Calculated properties

Task: estimate the HSE result for ordered Sn0.2Si0.2Ge0.6 in C2/m.
Answer: volume 24.4 Å³/atom

Task: estimate the AM05 result for ordered GaP0.8Sb0.2 in I-4m2.
Answer: volume 21.7 Å³/atom

Task: estimate the GGA-PBEsol result for SrMoF6 in I4/m (-2% axial strain in the [110] direction).
Answer: volume 19.9 Å³/atom

Task: estimate the WC result for AlRhF6 in R-3.
Answer: volume 11.4 Å³/atom

Q: What does WC give for SrAgZn2Ga in Imm2?
A: The volume is 20.6 Å³/atom.

Task: estimate the HSE result for FePd2Al3 in P-3m1 (remark: not the ground state; doubtful).
Answer: volume 14.0 Å³/atom

Q: What does GGA-PBEsol give for Al3B2As5 in R3m?
A: The volume is 19.0 Å³/atom.

Task: estimate the GGA-PBEsol result for ZrTa in P4/nmm.
Answer: volume 19.9 Å³/atom

Task: estimate the PET-OMAD-S (machine-learned potential) result for Cu2HgSiSe2Te2 in Fmm2.
Answer: volume 24.7 Å³/atom

Q: What does r²SCAN+D3(BJ) give for InCl2Br in C2/m?
A: The volume is 28.2 Å³/atom.

Q: What does r²SCAN+SOC give for TaTi2Mo9 in Immm?
A: The volume is 15.7 Å³/atom.

Q: What does PET-OMat-S (machine-learned potential) give for MgCdO2 in R3m (+1.2% biaxial strain in the (0001) plane)?
A: The volume is 14.8 Å³/atom.